Relaxed structures from a DFT study of the gas-phase oxidative addition RhCl(CO) + SiHCl3 → RhH(SiCl3)Cl(CO)

They can include metastable forms and fragments. Learned potentials proposed many of the starting structures.

A free molecule (1 C, 4 Cl, 1 H, 1 O, 1 Rh and 1 Si atoms, singlet), relaxed in ωB97X-D3(BJ):
9
pbc="F F F"
Rh 0.567 -1.075 0.384
C 1.819 -0.313 -0.797
O 2.603 0.134 -1.486
Cl -0.825 -2.183 1.734
Cl -2.124 -0.377 -1.514
Si -0.926 0.511 -0.128
Cl -2.035 1.154 1.434
Cl -0.126 2.182 -0.986
H 1.047 -0.034 1.36

The reactants' complex (1 C, 4 Cl, 1 H, 1 O, 1 Rh and 1 Si atoms, triplet), relaxed in ωB97X-D3(BJ):
9
pbc="F F F"
Rh 0.857 -1.356 0.209
C 1.628 -1.725 -1.519
O 2.081 -1.94 -2.539
Cl 0.124 -1.253 2.411
Cl 1.05 1.386 0.186
Si -0.98 1.246 0.447
H -1.36 1.183 1.852
Cl -1.811 2.865 -0.44
Cl -1.589 -0.405 -0.608

An intermediate (1 C, 4 Cl, 1 H, 1 O, 1 Rh and 1 Si atoms, triplet), relaxed in ωB97X-D3(BJ):
9
pbc="F F F"
Rh 0.5 -0.829 0.926
C -1.177 -0.546 1.897
O -2.151 -0.354 2.447
Cl 2.616 -1.528 0.358
Cl 1.501 1.162 -2.357
Si 0.093 0.622 -1.033
H 0.699 0.878 0.38
Cl -1.501 1.864 -1.118
Cl -0.58 -1.268 -1.499
